Computed values

*CHCHCHCHCHO + *O → *CHCHCHCCHO + *OH on Ir(111) by harmonic transition-state theory on rev-vdW-DF2 (remark: this method missed its lab check on barriers) -> 200 °C forward rate constant per site at unit coverages, log10(k/s⁻¹) 1.9, 300 °C forward rate constant per site at unit coverages, log10(k/s⁻¹) 3.9, 400 °C forward rate constant per site at unit coverages, log10(k/s⁻¹) 5.4, common logarithm of the rate constant of the back reaction in s⁻¹ per site, at 300 °C and unit coverages 3.5